compound & space group & system & method & result \\
\hline
titanium tin platinum sulfide (Ti2SnPtS8) & P3m1, trigonal & (0001) plane strained biaxially by -0.8% & r²SCAN+rVV10 & unit-cell parameter a 3.488 Å; c 22.88 Å; density 4.587 g/cc; average nearest-neighbor distance ⟨dNN⟩ 2.445 Å; smallest first-neighbour distance of platinum 2.377 Å; distance from Pt to its farthest first-shell neighbor 2.378 Å \\
C6N4 & P21/c & at 4 GPa & HSE06+D3 & V/N 12.7 Å³/atom \\